Calculated properties

When R-3m NaTlO2(10-14) on Aea2 Si2CN4(100) is calculated with r²SCAN+rVV10, the W_sep is 1.56 J m-2, the shortest interatomic distance across the interface is 1.66 Å and the interface dipole potential step ΔV is -2.78 eV.